Formula	Symmetry	System	Method	Remark	Result
Si2HCl5	P2_1/c	external pressure of 1 GPa	rVV10	doubtful	electron band mass 2.00 mₑ
CrInTe4	P2/m	-4.5% [010] uniaxial strain	GGA-PBEsol	-	DOS within ~0.4 eV of EF 0.523 states/eV per atom; largest local magnetic moment (spin contribution) 2.492 Bohr magnetons; uniaxial tensile stress (negative in compression) -1.924 GPa
CrSi	P213	-1.5% biaxial strain in the (110) plane	r²SCAN	doubtful	elastic strain energy 7.744 meV per atom
MnFePd2Ni4	Pmm2	-	PET-OMat-S (machine-learned potential)	-	E_f -0.1 eV atom⁻¹
Mg2Sc6N	Fm-3m	-	HSE	-	Poisson's ratio (Hill) 0.195; longitudinal sound speed in the polycrystalline material 6.732 km s⁻¹; S-wave velocity of the polycrystalline material 4.144 km s⁻¹; elastic-constant Debye temperature TD 491.9 K
C7H12Cl6N6O6	C2	-	HSE06+D3(BJ)	-	frequency of the lowest Γ-point optical mode (negative values denote imaginary frequencies) 38.48 cm^-1
SbNO	I2_12_12_1	-4.5% [001] uniaxial strain	GGA-PBEsol	-	electron band mass 0.42 mₑ
CsLiGeF6	P312	-	HSE	-	mean atomic volume 17 Å3/atom
Ta3CoBi	P2_1/m	-	PET-OMat-S (machine-learned potential)	-	E_f 0.2 eV atom⁻¹
Ge2S3H2	R-3	at 4.5 GPa	rev-vdW-DF2	-	mean atomic volume 17 Å3/atom
AgH4C2N3Te2	P2_1/c	-	rVV10	-	E_f 0.0 eV atom⁻¹
pyrochlore bismuth stannate	-	+1% [110] uniaxial strain	PET-MAD-S 1.6+D3(BJ) (machine-learned potential)	-	elastic strain energy 0.836 meV per atom; uniaxial tensile stress (negative in compression) 1.957 GPa